Compound; System; Functional; Remark; Molecular adsorption energy (negative if bound) [eV]
a-Si₃N₄ with 4.3 NH₂/nm² and 4.3 NH/nm²; "bis(cyclopentadienyl)dimethylhafnium adsorbed on a full inhibitor layer of acetic acid (bound by AcOH + NH2* → C2H3O2* + NH3; 4.3 per nm²), simulation cell cross-section 1.16 nm²"; r²SCAN+rVV10; "not checked against measurements; one patch of a glass that a learned potential made; the slab has a lower form"; -0.86
amorphous SiO2 with 4.1 OH per nm², carrying the product of Ru(chd)(CO)3 → Ru(chd)(CO)2* + CO; H2 adsorbed, simulation cell cross-section 1.45 nm²; r²SCAN+rVV10; "not checked against measurements; one patch of a glass that a learned potential made; the precursor's own reaction is doubtful; the slab has a lower form"; -0.01
bare W(110) surface; "Mo(CO)6 adsorbed on a full inhibitor layer of ethanethiol (bound by EtSH → C2H5S* + ½ H2; 6.1 per nm²), less one molecule per cell,, simulation cell cross-section 1.48 nm²"; optB88-vdW//r²SCAN+rVV10; not checked against measurements; -0.41
bare Ru(0001); "tricarbonyl(trimethylenemethane)ruthenium adsorbed on a full inhibitor layer of benzotriazole (bound by benzotriazole → C6H5N3*; 1.9 per nm²), 1.57 nm² cell"; r²SCAN+rVV10; not checked against measurements; -0.83
OH-terminated amorphous Al₂O₃ (7.2 OH nm⁻²); butylamine adsorbed, simulation cell cross-section 1.11 nm²; r²SCAN+rVV10; "not checked against measurements; one patch of a glass that a learned potential made; the slab has a lower form"; -1.68
bare Mo(110) surface; "Mo(C6H6)2 adsorbed on a full inhibitor layer of (dimethylamino)trimethylsilane (bound by SiMe3(NMe2) → SiC5H14N* + ½ H2; 2.0 per nm²), less one molecule per cell,, simulation cell cross-section 1.54 nm²"; rev-vdW-DF2//r²SCAN+rVV10; "not checked against measurements; a structure isn't fully relaxed"; -2.76
bare amorphous HfO₂ surface; "MoCl5 adsorbed on a full inhibitor layer of aniline (bound by aniline → C6H6N* + H*; 1.7 per nm²), less one molecule per cell,, simulation cell cross-section 1.19 nm²"; r²SCAN+rVV10; "not checked against measurements; includes a rearrangement of the surface; one patch of a glass that a learned potential made; the reference layer relaxed to a lower form"; -3.32
bare Cu(111) surface; "tricarbonyl(trimethylenemethane)ruthenium adsorbed on a full inhibitor layer of butylphosphonic acid (bound by BuPO3H2 → PC4H10O3* + ½ H2; 5.4 per nm²), less one molecule per cell,, simulation cell cross-section 1.48 nm²"; r²SCAN+rVV10; "not checked against measurements; the reference layer relaxed to a lower form"; -0.46
clean (100) surface of TiN; "WF6 adsorbed on a full inhibitor layer of butanethiol (bound by BuSH → C4H9S* + ½ H2; 5.6 per nm²), less one molecule per cell,, simulation cell cross-section 1.78 nm²"; r²SCAN+rVV10; "not checked against measurements; it binds more strongly between the inhibitors; the reference layer relaxed to a lower form"; -0.61